Q: What does r2SCAN meta-GGA give for CoNi3Al4 (Pmmm)?
A: The lattice constant a is 2.818 Å, the lattice constant b is 4.056 Å and the lattice constant c is 8.120 Å.

Task: estimate the r2SCAN meta-GGA result for Cu-site Mn in BaCuSi (P-6m2) (1 in 12).
Answer: density of states within about 0.4 eV of the Fermi level 0.674 states/eV per atom, spin polarisation near the Fermi level 6.27 %, net spin moment of the cell 4.531 μB and largest spin moment on one atom 4.021 μB

Task: estimate the DFT (PBEsol) result for Sc2Mn2Ga2C (C2/m) (remark: without LO-TO splitting).
Answer: highest zone-center phonon frequency 805 cm⁻¹

Q: What does PET-OMAD-S+D3(BJ) (machine-learned potential) give for LiAgGa2S4 (I-4)?
A: The formation energy is -0.86 eV per atom.

Q: What does optB88-vdW give for La-site W in La2Cu2O5 (Pbam) (1 in 8)?
A: The density of states within about 0.4 eV of the Fermi level is 0.201 states/eV per atom.

Task: estimate the DFT (PBEsol) result for Sr2InGa3O8 (R-3m).
Answer: volume 13.1 Å³ per atom

Task: estimate the optB86b-vdW result for a neutral Y vacancy (next to 2 C and 1 N) in Y8C3N (R-3m) (24-atom cell).
Answer: density of states within about 0.4 eV of the Fermi level 0.807 states/eV per atom

Task: estimate the BEEF-vdW result for Ag substituting for Co in Co2FeAl (Fm-3m) (12.5% Ag).
Answer: density of states within about 0.4 eV of the Fermi level 0.541 states/eV per atom, net spin moment of the cell 20.02 μB and largest spin moment on one atom 2.812 μB